- gaseous ZnF(acac), name: (acetylacetonato)fluorozinc: binary-encounter-Bethe (BEB) theory on G0W0 levels//ωB97X-D3(BJ) (remark: this method missed its lab check) total electron ionization (EI) cross-section maximum 18.2 Å²